compound & space group & case & theory & electron affinity [eV] \\
\hline
(010) InAl₂NAs₂ surface & Cm & slab thickness = 7.5 Å & r²SCAN & 3.8 \\